First-principles data

- Ca$_{2}$Rh$_{3}$Cu [R$\bar{3}$m]: PET-OMat-S (machine-learned potential) ΔE$_{f}$ -0.4 eV per atom
- LuRuIn5 [P4/mmm]: LDA+SOC DOS within ~0.2 eV of E$_{F}$ 0.410 states/eV per atom
- TiCoSi [P$\bar{6}$2m], +2.4% axial strain along [11$\bar{2}$0] at fixed cross-section: r2SCAN DOS within ~0.2 eV of E$_{F}$ 0.693 states/eV per atom, energy difference ΔE with respect to the unstrained lattice 7.559 meV per atom, axial stress under uniaxial loading (tensile positive) 7.567 GPa
- HfRuI$_{6}$ [P$\bar{3}$1m], (0001) biaxial strain, ε = +1.5%: HISS calculated direct gap E$_{g}$,dir 3.310 eV
- AgIF6 [Fm-3m]: r2SCAN atomic volume 21 Å^3/atom
- SnPb3C2Ge2 [Pmm2], -1.6% biaxial strain in the (001) plane: PBEsol atomic volume 24 Å^3/atom
- TaIrSi2 [Pmc21]: r2SCAN e-ph coupling constant 0.466, electron mean free path at 300 K 4.474 nm
- ZrNi$_{2}$Cu$_{3}$ [P6/mmm]: LDA ΔE$_{f}$ -0.2 eV per atom